Simulation summary

crystal & symmetry & case & theory & cell volume per atom [Å³ per atom] \\
\hline
hexagonal AlB$_{2}$N$_{2}$P & P$\bar{6}$m2, #187 & pressure: 2 GPa & PBE+D3(BJ) & 12 \\